orthorhombic In7Ag4Au in Amm2, #38, neutral vacancy on the indium sublattice (V_In) (6-fold site), supercell size: 24 atoms, reference: pure elements by r2SCAN+rVV10 (remark: doubtful: it includes the strain energy of another functional's geometry) -> defect formation enthalpy ΔH_f 0.98 eV
tetragonal Co4Mn(110) in I4/m, #87, 11.6 Å thick film by HSE12 -> mean density of states in a window of roughly ±0.2 eV centred on E_F 0.156 states/eV per atom, spin polarisation of the electronic states near the Fermi level 36.22 %, largest on-site spin moment 4.035 μB
triclinic Cu5Pt4Ge in P-1, #2 by PBEsol -> enthalpy of formation -0.23 eV per atom
Ca4BiTe2Br in I4/mmm, (100) surface, 9.4 Å film by HISS+SOC (remark: doubtful: it includes the strain energy of another functional's geometry) -> surface energy σ 0.35 J/m²
Cu3Au-type Pt3V, substitutional silver impurity at the platinum site (Ag_Pt), 1 out of 24 by PBEsol -> energy of substitution 1.14 eV
hexagonal germanium carbide in P63/mmc, #194, neutral helium interstitial defect (He_i), 36-atom supercell by r2SCAN+rVV10 -> computed largest energy gap near the Fermi level 0.570 eV, computed E_LUMO − E_HOMO 0.570 eV
monoclinic Ga9Ag2Mg3(010) in C2/m, #12, 9.6 Å thick film by r2SCAN+SOC -> WF 4.44 eV
tetragonal Sr2Ca2SbBiO(100) in I4mm, #107, 9.5 Å thick film by PBEsol -> IP 2.70 eV
RbKSe5 in Cm, (010) surface, 12.6 Å film by HISS (remark: doubtful: the cells may differ in a second way, such as a distortion that only some of them made, so their differences needn't come from the stated change) -> IP 4.85 eV
tetragonal BiMgRb(100) in P4/nmm, #129, 7.4 Å thick film by r2SCAN -> electron affinity 2.81 eV
RbCuZnS2 in Cmme by HLE16 -> computed band gap 3.58 eV
tetragonal Ni2Co3Si5(110) in P4/mmm, #123, 7.9 Å thick film by HSE06 -> computed band gap 0.00 eV